| Formula | Space group | System | Theory | Remark | Result |
|---|---|---|---|---|---|
| orthorhombic Mn6V3NbTa2 | Cmmm, #65 | - | HSE06 | - | density of states within about 0.4 eV of the Fermi level 0.207 states/eV per atom |
| TiSe2 | Pbcn | -0.8% biaxial strain in the (001) plane | vdW-DF-C09 | doubtful | density of states within about 0.4 eV of the Fermi level 0.411 states/eV per atom |
| Co5IrNi3 | P31m | - | r2SCAN | - | density of states within about 0.4 eV of the Fermi level 0.944 states/eV per atom; spin polarisation near the Fermi level -65.64 %; highest zone-centre vibration of the computed cell 277.1 cm⁻¹; largest spin moment on one atom 1.957 μB; energy of mixing from Ir2Ni and Co2Ni in the P-3m1 structure 2.943 meV/atom |
| triclinic SrBaGeTe5 | P1, #1 | - | HSE06 | - | density of states within about 0.4 eV of the Fermi level 0.097 states/eV per atom |
| tetragonal SnIn5Mg2Ni4 | P-42m, #111 | - | HISS | - | density of states within about 0.4 eV of the Fermi level 0.356 states/eV per atom; energy of mixing from Ni4Mg3In5 and Ni4In5Sn3 in the P-43m structure -3.578 meV/atom |
| orthorhombic Ni2SrSiGe | Fmm2, #42 | - | r2SCAN | - | density of states within about 0.4 eV of the Fermi level 0.575 states/eV per atom; highest zone-centre vibration of the computed cell 351.5 cm⁻¹; energy of mixing from SrNi2Si2 and SrNi2Ge2 in the I4/mmm structure -0.597 meV/atom |
| tetragonal PtPdIr8 | P4/m, #83 | - | r2SCAN+SOC | - | density of states within about 0.4 eV of the Fermi level 1.020 states/eV per atom |
| orthorhombic PdPt2Y | Cmmm, #65 | - | HSEsol | - | density of states within about 0.4 eV of the Fermi level 0.455 states/eV per atom |
| orthorhombic SnHgCu2Se2Te2 | Fmm2, #42 | - | LDA | - | density of states within about 0.4 eV of the Fermi level 0.183 states/eV per atom |
| Ti2V4CN5 | P3m1 | - | TM | - | density of states within about 0.4 eV of the Fermi level 0.479 states/eV per atom; spin polarisation near the Fermi level 1.24 %; largest spin moment on one atom 0.560 μB |
| ZrTi5W2Zn4 | I4/mmm | - | PBEsol | - | density of states within about 0.4 eV of the Fermi level 0.868 states/eV per atom; shear modulus (Hill average) 56.94 GPa; Young's modulus (Hill average) 150.3 GPa; elastic constant C11 248.8 GPa; elastic constant C12 82.19 GPa; elastic constant C13 109.5 GPa |
| monoclinic TlWOBr4 | C2/m, #12 | - | optB86b-vdW | - | density of states within about 0.4 eV of the Fermi level 0.583 states/eV per atom |
| Ru2CuAl3 | P4/mmm | - | LAK | - | density of states within about 0.4 eV of the Fermi level 0.332 states/eV per atom |
| LuPdAs | Pnma | - | TPSS | - | density of states within about 0.4 eV of the Fermi level 0.111 states/eV per atom |
| NiTaO4 | F222 | on the lattice of FeTaO4 | r2SCAN | - | density of states within about 0.4 eV of the Fermi level 0.383 states/eV per atom; highest zone-centre vibration of the computed cell 896.9 cm⁻¹; largest spin moment on one atom 1.170 μB |
| orthorhombic PbSi7C2Ge6 | Imm2, #44 | +0.8% uniaxial strain along [001] | r2SCAN+rVV10 | - | density of states within about 0.4 eV of the Fermi level 0.193 states/eV per atom |
| orthorhombic Au4RhRu3 | C222, #21 | - | PBEsol | - | density of states within about 0.4 eV of the Fermi level 1.187 states/eV per atom; shear modulus (Hill average) 81.83 GPa; Young's modulus (Hill average) 221.0 GPa; highest zone-centre vibration of the computed cell 214.6 cm⁻¹; energy of mixing from RhAu and RuAu in the I41/amd structure 7.044 meV/atom; Poisson's ratio (Hill average) 0.351 |
| Cr8MgGa | P-1 | - | r2SCAN | - | density of states within about 0.4 eV of the Fermi level 0.730 states/eV per atom; highest zone-centre vibration of the computed cell 409.9 cm⁻¹; energy of mixing from Cr4Mg and Cr4Ga in the I4/m structure -5.035 meV/atom |
| tetragonal PtCoMg2Sb2 | P-4m2, #115 | - | r2SCAN+rVV10 | - | density of states within about 0.4 eV of the Fermi level 0.602 states/eV per atom |
| orthorhombic TiW2HfO8 | Cmmm, #65 | - | PBEsol | - | density of states within about 0.4 eV of the Fermi level 0.411 states/eV per atom; shear modulus (Hill average) 107.0 GPa; Young's modulus (Hill average) 282.7 GPa; Poisson's ratio (Hill average) 0.321; longitudinal speed of sound in a polycrystal 6.763 km/s; transverse speed of sound in a polycrystal 3.474 km/s |
| tetragonal InV2Nb | P4/mmm, #123 | - | r2SCAN | - | density of states within about 0.4 eV of the Fermi level 0.796 states/eV per atom; highest zone-centre vibration of the computed cell 284.4 cm⁻¹; energy of mixing from Nb3In and V3In in the P4/mmm structure 41.44 meV/atom |
| tetragonal FeMnGdSi2 | I-4m2, #119 | - | r2SCAN | doubtful | density of states within about 0.4 eV of the Fermi level 0.425 states/eV per atom; spin polarisation near the Fermi level 18.91 %; highest zone-centre vibration of the computed cell 399.1 cm⁻¹; largest spin moment on one atom 7.139 μB |
| Hf8Rh2AgAu | I4/mmm | - | HSE06 | - | density of states within about 0.4 eV of the Fermi level 0.446 states/eV per atom; highest zone-centre vibration of the computed cell 178.2 cm⁻¹; energy of mixing from Hf4RhAu and Hf4RhAg in the P4/mmm structure -1.673 meV/atom |
| tetragonal ordered Hf2Ge0.5Si0.5 | I422, #97 | - | HSE06 | - | density of states within about 0.4 eV of the Fermi level 0.326 states/eV per atom |